DFT results

| formula | symmetry | case | functional | result |
|---|---|---|---|---|
| Ra<sub>2</sub>ZrSnO<sub>6</sub> | Fm-3m | - | r2SCAN+D3(BJ) | conduction-band effective mass 0.45 m₀ |
| Pb<sub>3</sub>Sn<sub>3</sub>S<sub>2</sub>Se<sub>4</sub> | P-3m1 | +2.25% [1-100] uniaxial strain, lateral dimensions fixed | HSE | theoretical band gap 0.16 eV |